DFT results

compound  space group  system  method  result
Ba2HgS3  Pnma  -  HSE  a 8.981 Å; unit cell dimension b 4.358 Å; cell parameter along the c axis 17.38 Å
Al4CuAg2Ir  P3m1, trigonal  substitutional nickel on the iridium site (Ni(Ir)), 1 out of 4  r²SCAN  a 4.223 Å; cell parameter along the c axis 8.047 Å; average bond length at the dopant site (11 nearest neighbors) 2.656 Å; relative variation of the volume per atom -1.116 %
Al3P2As  P3m1, trigonal  substitutional germanium on the arsenic site (Ge(As)), 1 out of 4  r²SCAN  a 3.904 Å; cell parameter along the c axis 9.694 Å; average bond length at the dopant site (4 nearest neighbors) 2.454 Å; relative variation of the volume per atom 0.332 %
La5CaS8  I-4, tetragonal  substitutional strontium on the lanthanum site (Sr(La)) (site 1 of 2), 1 out of 10  GGA-PBEsol  a 8.597 Å; cell parameter along the c axis 8.619 Å; average bond length at the dopant site (8 nearest neighbors) 3.017 Å; relative variation of the volume per atom 0.508 %